First-principles data

Within GGA-PBE, Ba3C3MnN3 (space group P63/m, #176) is found to have an E_form of -0.49 eV per atom. Within r²SCAN+U, Cd2Cr2O5 (cadmium chromium oxide) (space group C2/m, #12) is found to have an E_form of -1.85 eV per atom. K4O4TeW (space group P3m1, #156) was studied in r²SCAN+rVV10, where its E_form equals -1.98 eV per atom. BiCuP2Se6 (space group P-31c, #163) was studied in r²SCAN+D4, where its E_form equals -0.21 eV per atom. Within rev-vdW-DF2, MoO2Br2 (space group Fmm2) is found to have an E_form of -1.36 eV per atom. Experiment gives MoO2Br2 (phase not stated) a formation enthalpy of -150.4 kcal/mol (298 K). MnMoF6 (manganese molybdenum fluoride) (space group R-3, #148) was studied in r²SCAN, where its E_form equals -2.79 eV per atom. Within r²SCAN, chalcopyrite BeSiAs2 (space group I-42d) is found to have an E_form of -0.30 eV per atom. Within r²SCAN, CNaO3 (space group P21/c, #14) is found to have an E_form of -1.45 eV per atom. Cs5Ag2F8 (cesium silver fluoride) (space group Immm, #71) was studied in GGA-PBE, where its E_form equals -2.10 eV per atom. Within r²SCAN, Zr4Al3 intermetallic (space group P6/mmm, #191) is found to have an E_form of -0.51 eV per atom. Within r²SCAN, Y2ZrBe4S (space group R-3m) is found to have an E_form of -0.72 eV per atom. Cl8O5Re3 (space group C2, #5) was studied in r²SCAN+rVV10, where its E_form equals -1.21 eV per atom.